Simulation summary

HSE06 gives Cu in an interstitial position next to a C-on-O substitution in α-Al$_{2}$O$_{3}$ (remark: C_O–Cu_i(+7) may not be converged; the host may rearrange around C_O–Cu_i(+7); C_O(+4) may not be converged; a level of C_O–Cu_i may be missing) a binding energy (positive if they attract) (C_O(+4) + Cu_i(+3) → C_O–Cu_i(+7)) of -1.79 eV.

HSE06 gives an Al-on-Zn substitution next to an Al-on-Zn substitution in InGaZnO$_{4}$ (indium gallium zinc oxide) in P2/m, monoclinic (an ordered alloy) a binding energy (positive if they attract) (Fermi level at the valence band's top) of -0.44 eV, a binding energy (positive if they attract) (Fermi level at mid-gap) of -0.44 eV, a binding energy (positive if they attract) (Fermi level at the conduction band's bottom) of -0.44 eV and a binding energy (positive if they attract) (between neutral defects) of -0.44 eV.

HSE06 predicts that F in an interstitial position next to an As-on-Si substitution in 4H-SiC has a binding energy (positive if they attract) (As_Si(+1) + F_i(+1) → As_Si–F_i(+2)) of -0.36 eV and a binding energy (positive if they attract) (As_Si(+1) + F_i(-1) → As_Si–F_i(0)) of 0.52 eV.

r2SCAN gives a vacancy on the O sublattice next to a Mg-on-Ti substitution in rutile TiO$_{2}$ (remark: sensitive to the host's soft mode) a binding energy (positive if they attract) (Mg_Ti(-2) + v_O(+2) → Mg_Ti–v_O(0)) of 0.27 eV.

HSE06 gives Cu in an interstitial position next to a C-on-O substitution in monoclinic HfO$_{2}$ (remark: C_O–Cu_i(+7) may not be converged; the host may rearrange around C_O(+6); C_O(+6) may not be converged; a level of C_O–Cu_i may be missing) a binding energy (positive if they attract) (Fermi level at the host's own trapped hole's level) of -3.13 eV.

r2SCAN predicts that Si on In's site next to Zn on In's site in bixbyite In2O3 in Ia-3 has a binding energy (positive if they attract) (Si_In(+1) + Zn_In(0) → Si_In–Zn_In(+1)) of 0.28 eV and a binding energy (positive if they attract) (Si_In(+1) + Zn_In(-1) → Si_In–Zn_In(0)) of 0.52 eV.

HSE06 gives F on O's site next to a vacancy of Sn in alpha-SnO in P4/nmm a binding energy (positive if they attract) (F_O(+1) + v_Sn(-2) → F_O–v_Sn(-1)) of 0.85 eV.

HSE06 predicts that a Ga interstitial next to a Ca-on-Ga substitution in wurtzite GaN in P6$_{3}$mc, hexagonal has a binding energy (positive if they attract) (Ca_Ga(-1) + Ga_i(+3) → Ca_Ga–Ga_i(+2)) of 3.09 eV and a binding energy (positive if they attract) (Ca_Ga(-1) + Ga_i(+1) → Ca_Ga–Ga_i(0)) of 1.00 eV.